Computed values

cubic Rb2PdAuF6 (Fm-3m, no. 225) | HSE06 (remark: doubtful: a missing or small moment may come from starting with too little spin, or none) | density of states within about 0.2 eV of the Fermi level 0.233 states/eV per atom
tetragonal YCoAl5 (P4/mmm, no. 123), +3% strain applied along the [100] axis | PBEsol | density of states within about 0.2 eV of the Fermi level 0.281 states/eV per atom | energy relative to the unstrained cell 8.824 meV/atom | uniaxial stress, positive in tension 5.533 GPa
cubic CaYCu4 (F-43m, no. 216) | PBEsol | density of states within about 0.2 eV of the Fermi level 0.608 states/eV per atom | shear modulus (Hill average) 35.76 GPa | Young's modulus (Hill average) 94.36 GPa | elastic constant C11 128.4 GPa | elastic constant C12 66.31 GPa | elastic constant C44 39.31 GPa
B2 cobalt aluminide, (111) plane strained biaxially by +2% | LDA | density of states within about 0.2 eV of the Fermi level 0.503 states/eV per atom | mean Fermi velocity 3.059 10⁵ m/s | energy relative to the unstrained cell 12.65 meV/atom | mean in-plane stress, positive in tension 8.781 GPa
L10 TiGa (P4/mmm, no. 123) | MS-PBEl | density of states within about 0.2 eV of the Fermi level 0.630 states/eV per atom | mean Fermi velocity 4.633 10⁵ m/s
trigonal NbTa4Mo (P3m1, no. 156) | rMS-RPBEl | density of states within about 0.2 eV of the Fermi level 1.113 states/eV per atom
hexagonal NaCuGa2O4 (P-6m2, no. 187) | PBEsol | density of states within about 0.2 eV of the Fermi level 0.184 states/eV per atom
MgTi2C (R3m) | rev-vdW-DF2 | density of states within about 0.2 eV of the Fermi level 0.727 states/eV per atom | mean Fermi velocity 2.648 10⁵ m/s
MoAlB4 (Immm) | LDA (VWN) | density of states within about 0.2 eV of the Fermi level 0.307 states/eV per atom
rhombohedral Nb3W3AlSn (R3, no. 146) | r2SCAN+rVV10 | density of states within about 0.2 eV of the Fermi level 0.479 states/eV per atom
trigonal HfWSi2C4 (P3m1, no. 156) | HSE06 | density of states within about 0.2 eV of the Fermi level 0.240 states/eV per atom
orthorhombic Lu3C (Immm, no. 71) | PBEsol | density of states within about 0.2 eV of the Fermi level 1.093 states/eV per atom | mean Fermi velocity 2.310 10⁵ m/s | shear modulus (Hill average) 46.46 GPa | Young's modulus (Hill average) 113.5 GPa | Poisson's ratio (Hill average) 0.222 | longitudinal speed of sound in a polycrystal 3.573 km/s